DFT results

1. CoCp2 adsorbed on bare Mo(110), non-dissociative adsorption, θ = 0.89 nm⁻²: r2SCAN+rVV10 (remark: partly dissociated, with a bond stretched by over 18%) net Bader charge of the adsorbate -1.81 e, work function change upon adsorption -1.25 eV, size of the Hirshfeld-partitioned spin moment on the adsorbed species 0.00 Bohr magnetons
2. O3 adsorbed on bare β-Mo2N(001), coverage 0.69 per nm², intact: r2SCAN+rVV10 (remark: the surface is metastable, as it has a lower form; at best metastable, as a reacted form is lower in r2SCAN+rVV10) energy cost of deforming the surface to its adsorbed geometry 0.46 eV, E(adsorbate in adsorbed geometry) − E(relaxed free adsorbate) 1.29 eV, interaction energy between the distorted adsorbate and distorted surface -7.07 eV, change in nonlocal dispersion energy on adsorption -0.27 eV, adsorption-induced change in zero-point energy 0.03 eV, highest harmonic wavenumber of the adsorbate 827 1/cm
3. interstitial C near the interface of SiO2 on the polar faces of 4H-SiC, 2.4 Å into the 4H-SiC from interface 2, the C face, (000-1), of 4H-SiC against SiO2, bonded to 2 C at charge +2, bonded to 2 C + 2 Si at charge -2: TASK (remark: one site in one model; one charge is only metastable; the same calculation in HSE06 missed its lab check) defect level (-1/-2) above E_V of 4H-SiC 2.98 eV
4. the gas-phase reaction MoOF4 → MoF4 + O: rev-vdW-DF2//PBE0-D3(BJ) (remark: not checked against measurements) enthalpy change for the reaction at 298 K 676.2 kJ mol⁻¹
5. α-quartz SiO2 in P3_221, C_Si–Ge_Si, charge +1, spin 1/2, about C1 symmetry, nucleus: Si with 4 O at 1.61 to 1.62 Å, 3.49 Å from the atom with the most spin: HSE06 (remark: the isotropic part lacks core polarization) isotropic part of the ²⁹Si hyperfine tensor 1.88 MHz, ²⁹Si anisotropic HFCC A_aniso (A∥ = A_iso + 2A_aniso) -0.45 MHz
6. Rh(CH3CH(CH2)CH3)F3 on the mixed Al/Rh termination of RhAl(110): optB88-vdW//rev-vdW-DF2 (remark: the same calculation in rev-vdW-DF2 missed its lab check) formation energy taking Rh(s), CH4(g), HF(g) and H2(g) as the reference states 0.40 eV
7. rutile SnO2 in P42/mnm, Ba on Sn's site: DD-RSH-CAM emission bandwidth at 300 K for hole capture by a center of charge -1 0.62 eV
8. PtSi(010) surface, MnP prototype, beneath a thin TiN film quenched from the melt, 43 atoms/nm² layer, averaged over 2 samples, 134 Å² surface cell: r2SCAN + Boltzmann transport (remark: this method missed its lab check on pure metals; a learned potential made the layer; so thin a layer can crystallize, which makes the result depend on the cell) 1 - p (0 for a specular surface) 0.793, thickness-normalized surface resistivity contribution, Δρ·t per surface, thick film, current-direction average 23.09 μΩ cm nm, (ρ − ρ_bulk)·d per surface of a thick film, current parallel to [100] 22.90 μΩ cm nm, (ρ − ρ_bulk)·d per surface of a thick film, current parallel to [001] 23.28 μΩ cm nm
9. indium gallium zinc oxide InGaZnO4 in P2/m, W_In–Vac_Ga, Ga and Zn ordered in rows, charge +1, spin 1/2, on the In site with 6 O at a mean 2.19 Å, about C1 symmetry, nucleus: O with 2 Ga at 1.90 to 1.91 Å and 1 Zn at 2.00 Å, 2.61 Å from the atom with the most spin: r2SCAN on HSE06 geometries (remark: not fully relaxed; in a test radical the isotropic part was over 25% off the all-electron value) isotropic hyperfine parameter a for ¹⁷O -5.44 MHz, ¹⁷O axial hyperfine parameter b with A∥ = a + 2b -7.33 MHz
10. vacancy-compensated Ca-doped Pca2₁ HfO2, Ca on 3.12% of cation sites and vacancies on 1.56% of O sites, (001)-oriented film at -3% epitaxial strain, biaxial, one Hf31CaO63 special quasirandom structure, uniform switching through the t-phase: r2SCAN+rVV10 transition-state volume per cation 31.85 Å³, calculated band gap (at the transition state) 4.39 eV
11. the third intermediate in the aqueous cleavage of the Si-N bond of SiF3-NHSiH3 (a cluster model of silicon nitride) by OH⁻, 3 further explicit waters, etchant at 1 mol/L, associative path; at this point: adduct: ωB97M-V/SMD//B3LYP-D4 WBI(Si–N_leaving) 0.35, IAO charge on the central Si atom 1.96 e, IAO charge on the leaving N -0.95 e, WBI(Si–O, new bond) 0.92
12. AlN (wurtzite), Ca content 8.33% and Ti content 8.33% of cation sites, film orientation (0001), 0% biaxial strain, Al40Ca4Ti4N48 simulation cell, one quasi-random structure: r2SCAN+rVV10 effective coordination number of N 3.7, average bond distance of N to its bonded neighbors 1.905 Å
13. neutral aqueous hydrolysis of the Si-O bond in the HSQ model cluster SiH(OH)2-OSiH3, pure water, 3 explicit water molecules added, via the associative pathway: DLPNO-CCSD(T)/CBS//B3LYP-D4 plus ωB97M-V/SMD solvation (remark: this method missed its lab check) maximum Gibbs energy rise from the reactants or any minimum to a later transition state at 25 °C 93.9 kJ mol⁻¹, per-bond log10 TST rate (rate in s⁻¹) in water alone at T = 25 °C -3.7
14. gallium arsenide GaAs, point defect I_As, [defect] = 1×10²⁰ cm⁻³, q = +2, ignoring scattering from mobile carriers: PBEsol (partly with r2SCAN force constants) + T-matrix and Boltzmann transport (remark: the same calculation in r2SCAN missed its lab check on dopants that give free carriers; the defect's scattering is probably a little low) loss of lattice thermal conductivity (LTC) at 300 K 44 %, increase in inverse thermal conductivity at 300 K 22 m K/kW
15. gaseous Ge(CH2Ph)Cl3, name: (benzyl)trichlorogermane: ωB97X-D3(BJ) zero-point energy 3.394 eV
16. TiN(111), with a full layer of O in the places of the next N, and H on one O in three, O atom (bonded to 2 O, and to Ti of the surface) of intact adsorbed O3, coverage 1.08 per nm²: r2SCAN+rVV10 (remark: an idealized termination; at best metastable, as a reacted form is lower; a bond of the surface opens) d_min(O–O) 1.44 Å, longest O–O bond 1.47 Å, O–Ti bond length to the surface 1.99 Å, z coordinate relative to the highest non-hydrogen atom of the slab without adsorbate 2.7 Å
17. unsupported (010) nanosheet comprising 6 cationic layers of orthorhombic Pca21-HfO2, polar c axis, +1.5% in-plane biaxial strain, unpassivated: one-shot HSE06 on r2SCAN+rVV10 orbitals and geometries (remark: not checked against measurements) excess energy of the equally strained parent bulk over the zero-strain bulk monoclinic polymorph (P21/c) 88.2 meV per cation
18. titanium silicide TiSi2 in Fddd, point defect Co_Si: RPBE on r2SCAN geometries (remark: not checked against measurements) solution energy of Co relative to bulk Co and bulk Si 1.31 eV
19. amorphous phase of Hf2Si2O5N2, reaction Hf-N + H2O → Hf-OH + H-N of one molecule with one Hf-N bond, at one 2.17 Å bond picked as typical, with the attacked Hf bonded to 3 N and 5 O, and the leaving N to 1 Si and 3 Hf at angles of 90°, 109° and 125° to the bond, at the transition state: r2SCAN+rVV10 (remark: a learned potential made the glass; other bonds change too; the attacked bond doesn't fully break; a higher saddle may lie on the way) ν_imag (rest of the glass frozen) 546 1/cm, internuclear distance r between the attacked hafnium and the leaving nitrogen 2.33 Å, distance of the molecule's oxygen atom from the attacked hafnium atom 2.35 Å, distance between the attacking molecule's oxygen and the transferring hydrogen 1.19 Å, separation between the departing nitrogen and the hydrogen being transferred 1.29 Å
20. H2S adsorbed on the clean p(2×2) Si0.5Ge0.5(100) surface with buckled dimers, non-dissociative adsorption, θ = 0.82 nm⁻²: RPA@PBEsol//r2SCAN+rVV10 (remark: this method missed its lab check; one random arrangement of the alloy; at best metastable, as a reacted form is lower in r2SCAN+rVV10) ΔE_ads (negative means binding) -0.78 eV
21. the gas-phase dissociation Ga(dmae)⁺ → Ga⁺ + dmae, dmae: 2-dimethylaminoethoxo: ωB97M-V//ωB97X-D3(BJ) (remark: not checked against measurements) ΔE_diss(0 K) 2.72 eV
22. unsupported (001) nanosheet comprising 3 cationic layers of orthorhombic Pca21-Hf0.5Zr0.5O2, polar axis [001], Hf planes alternating with Zr planes, adsorbed F⁻ (positive face) and F on O sites (negative face), each at a coverage of 1 per 26 Å²: r2SCAN+rVV10 (remark: not checked against measurements; the k-mesh can miss a band edge) ionization potential of the positively poled surface 6.04 eV, ionisation potential at the negatively polarised face 7.38 eV, electron affinity (positive polarization face) 2.51 eV, electron affinity (EA) on the face with negative polarisation charge 3.84 eV, calculated band gap (counting any surface states) 3.53 eV
23. asymmetric CSL grain boundary in bcc W (Σ = 27, 35.4°, (1 -4 1)/(-11 -4 5)) with an O interstitial, stability rank 2 (of 88 sites, from the most stable down) by ML interatomic potential, 0.78 solute atoms per nm² of area: r²SCAN (remark: the solute changed the boundary's structure) shortest O–W interatomic distance 2.02 Å, Bader-analysis charge state of the oxygen solute (negative = electrons gained) -1.30 e, Voronoi volume of the oxygen solute atom 12.6 Å³
24. Ru(0001), with a quarter layer of O in hcp hollows (2×2), N atom (bonded to 3 C, and to Ru of the surface; one of 2 alike) of intact adsorbed 1,3-dimethylimidazol-2-ylidene, coverage 0.99 per nm²: PBEsol ΔSCF on r2SCAN+rVV10 geometries (remark: its lab check passed, but had no case like this; a bond of the surface opens) N 1s binding energy (referenced to the Fermi level, calibrated to one measured line) 400.64 eV
25. amorphous Al2O3 with 7.2 OH per nm², reaction O-H* + MoO2Cl2 → O-MoO2Cl* + HCl at a full inhibitor layer of HCOOH (bound by HCOOH + OH* → CHO2* + H2O; 4.5 per nm²), less one molecule per cell,, 1.11 nm² cell: optB88-vdW//r2SCAN+rVV10 (remark: not checked against measurements; one patch of a glass that a learned potential made; the slab has a lower form) reaction energy from the separated reactants to the adsorbed products -0.21 eV, energy of the separated products relative to the separated reactants 0.34 eV
26. Cl on O's site in amorphous In-Ga-Zn oxide (In:Ga:Zn = 4:2:3), at an O site originally bonded to In at 2.05 Å, In at 2.10 Å, In at 2.11 Å, Fermi level at the conduction band minimum, against ½Cl2 and ½O2: HSE06 (remark: a learned potential made the glass; not checked against measurements; one site in one model) defect formation energy E^f[X^q] for q = +1 1.75 eV
27. amorphous In-Ga-Zn-O (In:Ga:Zn = 5:1:3), O atom (bonded to 2 In and 2 Zn; 3.60 Å from the defect) at interstitial H (charge -1; as H on metal; nearest metals Zn at 1.7 Å, Zn at 1.8 Å, Zn at 1.9 Å, In at 3.3 Å and In at 3.3 Å): r²SCAN (remark: such values missed their lab check; a learned potential made the glass; usually not the lowest form at this charge) ¹⁷O C_Q -1.96 MHz, electric field gradient asymmetry parameter 0.78
28. O vacancy with 2 added H atoms near the amorphous Al2O3/amorphous SiO2 interface, 1.2 angstroms inside the Al2O3 (amorphous) from interface 1: r²SCAN (remark: one site in one model; shallow levels aren't counted; the passivant doesn't stay bonded at the defect; a nearby site is lower; a lower state of another sort isn't counted; includes a wider rearrangement of the stack) equilibrium charge state for E_F = E_VBM of a-Al2O3 4 e, thermodynamically stable charge state for E_F at the a-Al2O3 CBM 0.00 e
29. aqueous-phase Si–N bond scission by F⁻/NH4⁺ in the SiN_x model cluster SiF3-N(SiH3)2, explicit solvation by 3 extra waters, 1 molar etchant in preassociated form, associative channel: PBE0-D3(BJ)/SMD//B3LYP-D4 (remark: this method missed its lab check; ωB97M-V's Si-N barriers are far below those from measured etch rates) maximum Gibbs energy rise from the reactants or any minimum to a later transition state at 25 °C 38.6 kJ mol⁻¹, log10 of the reaction rate per bond in 1/s from the Eyring equation at 25 °C with the preassociated etchant complex at 1 M 6.0
30. Cl-covered Si0.75Ge0.25(001) 2×1 surface, epitaxially strained by −1.0% to match Si, reaction SiH4(g) + Cl* → H* + SiH3Cl(g) (exchange with a surface group; the two bonds swap partners) at a surface Si atom, cell cross-section 2.36 nm² parallel to the surface: HSE06-D3(BJ)//r2SCAN+rVV10 (remark: not checked against measurements; includes a rearrangement after desorption; one random arrangement of the alloy) effective energy barrier including the desorption step (largest climb from any state to any later state) 1.50 eV
31. CFCOH on Rh(211): RPBE//rev-vdW-DF2 (remark: the same calculation in rev-vdW-DF2 missed its lab check) binding energy to the surface (negative if bound) -3.60 eV, formation energy w.r.t. H2O(g) + CH4(g) + HF(g) + H2(g) 3.78 eV
32. aluminum nitride AlN, point defect Al_i, charge +2, spin 1/2, about C3v symmetry, nucleus: Al with 3 N at 1.83 Å and 6 Al at 2.41 Å, part of the defect and with the most spin: PBEsol on HSE06 geometries (remark: this charge is never the stable one) ²⁷Al quadrupolar coupling constant -5.16 MHz, site spin magnetisation (Voronoi-cell integration) 0.342 electrons